{"compound": "ScPtSi", "space_group": "Pnma", "system": "r2SCAN structure, axes b < a < c", "method": "r2SCAN + SOC + Boltzmann transport with a constant relaxation time", "remark": "the same calculation in r2SCAN missed its lab check on Hall coefficients for a constant mean free path; so anisotropic that a polycrystal's value can lie far from the mean", "initial slope dρ_H/dB of the ordinary Hall resistivity for B ∥ a at 295 K (negative if electron-like) [×10⁻¹⁰ m³/C]": 5.65, "ordinary low-field Hall coefficient RH for B ∥ b at 295 K (negative for electrons) [×10⁻¹⁰ m³/C]": 0.725, "ordinary part of the weak-field Hall coefficient at 295 K for H//c (RH < 0 if electron-like) [×10⁻¹⁰ m³/C]": 3.05, "ordinary Hall coefficient R0 in the weak-field limit at 295 K, averaged over directions (negative for electron-like carriers) [×10⁻¹⁰ m³/C]": 3.14}
{"compound": "indium-doped AlN, hexagonal BN-like polymorph with planarity enforced, 8.33% cation-site doping", "system": "epitaxially strained to the (0001) plane of the wurtzite phase at +1% biaxial strain, single Al44In4N48 SQS", "method": "r2SCAN meta-GGA", "remark": "not checked against measurements", "a lattice parameter [Å]": 3.174, "lattice parameter c [Å]": 4.480}
{"compound": "Si", "system": "Al-C pair (Al_Si–C_i), charge-state-specific ground-state geometry", "method": "DD-r2SCAN", "algebraically smallest eigenvalue of Pij, the elastic dipole tensor, in the -1 charge state with EF at the valence-band edge (positive if the crystal expands) [eV]": -4.5, "elastic dipole P_mid (intermediate eigenvalue, positive for outward expansion of the crystal), charge -1, EF = VBM [eV]": 7.7, "most positive principal value of the elastic dipole tensor for charge state -1, Fermi level pinned at the VBM (positive for an expansive defect) [eV]": 19.0}
{"compound": "6-atom Cu cluster on bare hexagonal La2O3(0001)", "system": "unreacted adsorbed state", "method": "r2SCAN+rVV10", "remark": "this method missed its lab check", "energy of the heaped or upright form less the flat-lying form [eV]": 0.14}
{"compound": "reaction Ni(iPr-amd)2* → Ni(iPr-amd)* + iPr-amd* on Ni/Si-terminated NiSi(111) precovered with 2.6 H per nm²", "system": "1.54 nm² cell, iPr-amd: N,N'-diisopropylacetamidinate", "method": "rev-vdW-DF2", "remark": "this method missed its lab check on clean surfaces' barriers; the layer rearranges into a higher form than its reference, and a lower one may exist", "apparent activation energy relative to the gas-phase reactant [eV]": -3.42, "transition-state energy relative to that on the clean surface, both referenced to the gas phase [eV]": -0.73}
{"compound": "rutile SnO2", "space_group": "P42/mnm", "system": "Sb on Sn's site next to a vacancy of O, charge +1, atom: Sb with 5 O at 2.07 to 2.13 Å, part of the defect", "method": "PBEsol ΔSCF on r2SCAN geometries", "remark": "such values missed their lab check, which had only other elements", "Sb 3d core-level binding energy shift relative to substitutional Sb on the Sn site in charge state +1 [eV]": -1.01}
{"compound": "free-standing (001) slab of nonpolar orthorhombic (Pbcn) ZrO2 with 6 cation layers", "system": "Miller indices referred to a 5.0 × 5.6 × 5.2 Å cell, 1 H2O adsorbed per 28 Å² surface cell on each side", "method": "HSE06 on r2SCAN+rVV10 geometries", "remark": "not checked against measurements; the Pbcn crystal isn't quite a minimum; it may have no barrier to the lower form; sensitive to the arrangement of H; only metastable; the k-mesh can miss a band edge", "two-surface average ionization energy (IE) [eV]": 7.30, "electron affinity χ (two-surface average) [eV]": 1.81, "calculated bandgap (counting any surface states) [eV]": 5.5}
{"compound": "aqueous [MnCl(H2O)5]²⁺ ion", "system": "octahedral environment, total spin 2", "method": "ωB97M-V/SMD//B3LYP-D4 with 12 explicit outer waters", "total IAO charge on the outer water molecules [e]": 0.75}
{"compound": "bare Co(0001)", "system": "surface Co atom (bonded to 9 Co, and to Cl and Mo of the adsorbate; 0.2 Å above the adsorbate-free surface's top heavy atom) beside reacted MoOCl4 (split into Cl2MoO (on Co) and 2 × Cl (on Co)), coverage 1.19 per nm²", "method": "RPBE ΔSCF on r2SCAN+rVV10 geometries", "remark": "its lab check passed, but had no case like this; its calibration, in a metal, may not carry over; other products may be lower; about the mean of a spin-split line", "Co 2p3/2 BE (vs. EF, one-point calibration to experiment) [eV]": 778.15}
{"compound": "beta-Si3N4", "space_group": "P63/m", "system": "Re on Si's site", "method": "r2SCAN meta-GGA", "nearest-neighbour Re–N distance, charge state -1 [Å]": 1.92, "rhenium displacement from the lattice site in the -1 charge state [Å]": 0.41, "nearest-neighbour Re–N distance, charge state -3 [Å]": 1.69, "rhenium displacement from the lattice site in the -3 charge state [Å]": 0.86, "nearest-neighbour Re–N distance, charge state -4 [Å]": 1.79, "rhenium displacement from the lattice site in the -4 charge state [Å]": 0.91}
{"compound": "the reaction Ni(PF3)4(g) + 6 SiH2Cl2(g) → NiSi2(s) + 4 SiHCl3(g) + 4 PF3(g) + 4 H2(g)", "method": "rev-vdW-DF2", "remark": "this method missed its lab check, putting depositions too far uphill", "electronic energy of reaction [eV]": 0.34, "reaction free energy ΔG(T = 200 °C, pi = 1 bar for each gas) [eV]": -3.00, "reaction free energy ΔG(T = 300 °C, pi = 1 bar for each gas) [eV]": -3.60, "reaction free energy ΔG(T = 400 °C, pi = 1 bar for each gas) [eV]": -4.21}
{"compound": "the gas-phase dissociative electron attachment e⁻ + AlCl2(AsH3) → AlCl(AsH3) + Cl⁻", "method": "PBE0-D3(BJ)//ωB97X-D3(BJ)", "remark": "not checked against measurements", "thermochemical threshold at 0 K [eV]": -0.06}
{"compound": "SiC(CH3)(NCH3)2/Ru(10-11)", "method": "r2SCAN+rVV10//rev-vdW-DF2", "remark": "the same calculation in rev-vdW-DF2 missed its lab check", "energy of formation from CH4(g), NH3(g), SiH4(g) and H2(g) [eV]": 1.63}
{"compound": "boron-doped wurtzite AlN (16.7% of cation sites)", "system": "(0001) epitaxial film, +3% biaxial strain, alloy modeled by one Al40B8N48 SQS", "method": "r2SCAN+rVV10", "remark": "not checked against measurements", "clamped static relative permittivity perpendicular to the c axis": 9.56, "κ33 (static, fixed strain)": 10.42}
{"compound": "O-vacancy defect in a-InGaZnO4 cooled at 270 K ps⁻¹", "method": "DD-PBE0", "remark": "a learned potential made the glass; not checked against measurements", "σ of the lowest one-hop vacancy barrier over sites, charge +2 [eV]": 0.32}
{"compound": "gas-phase dissociation InMe(vinyl)⁻ → In(vinyl)⁻ + CH3", "method": "ωB97M-V//ωB97X-D3(BJ)", "remark": "not checked against measurements", "ΔE_diss(0 K) [eV]": 2.28}